{"compound": "aminated monoclinic HfO2(001), with 3.8 bridging NH2 and 3.8 bridging OH per nm²", "system": "C atom (in C6O6W; bonded to O and W; C-O 1.15 Å, C-W 2.02 Å) of reacted W(CO)6 (turned into C6H2NO6W (with NH2 from the slab, on Hf)), coverage 0.95 per nm²", "method": "HSE06 ΔSCF on r2SCAN+rVV10 geometries", "remark": "its lab check passed, but had no case like this; the surface is metastable, as it has a lower form; other products may be lower", "C 1s binding energy (referenced to the vacuum level of the adsorbate-free surface, calibrated to one measured line) [eV]": 291.26}